Calculated properties

reduced-density amorphous InGaZnO4 (ρ = 5.53 g cm⁻³), O atom (bonded to 1 In and 2 Ga; 3.00 Å from the defect) at interstitial H (charge -1; as H on metal; nearest metals In at 1.9 Å, In at 2.0 Å, Zn at 2.2 Å, Ga at 3.2 Å and Zn at 3.3 Å); r2SCAN (remark: such values missed their lab check; a learned potential made the glass; usually not the lowest form at this charge; the sign means little, as η is near 1); ¹⁷O quadrupole coupling C_Q (eQV_zz/h) 4.72 MHz; EFG tensor asymmetry 0.98
one calcium atom on an unsupported 1H-phase MoS2 monolayer with one sulfur vacancy on the upper side; rev-vdW-DF2 on r2SCAN+rVV10 geometries (remark: not checked against measurements; an electronic state is unsure); ΔE‡ for downward passage through the sheet, relative to the landing site on the upper face 7.16 eV; activation energy for passing through the sheet from below, starting from the landing site 5.98 eV